Computed values

Q: What does rev-vdW-DF2 give for AlI on the Al/Rh-terminated (110) surface of RhAl at an initial Cl coverage of 6.9 atoms nm⁻² (periodic surface cell of 1.01 square nanometres) (remark: an adsorbed state may be short-lived)?
A: The shortest bond from adsorbate Al to surface Rh is 2.49 Å, the shortest bond from adsorbate Al to surface Al is 2.92 Å and the Al-I bond length within the adsorbate is 2.51 Å.